When (1,3-cyclohexadiene)(p-cymene)ruthenium adsorbed on a full inhibitor layer of acetic acid (bound by AcOH + OH* → C2H3O2* + H2O; 3.4 per nm²), less one molecule per cell, on a-SiO2 (4.1 OH/nm²) (1.45 nm² periodic slab model) is calculated with r²SCAN+rVV10 (remark: one patch of a glass that a learned potential made; the slab has a lower form), the shortest adsorbate–surface H–O distance (H of the adsorbate, O of the surface) is 2.46 Å, the Ru height of the precursor above the pristine layer's top heavy atom is 0.2 Å and the net molecular charge in the adsorbed state (Bader partitioning) is 0.02 e.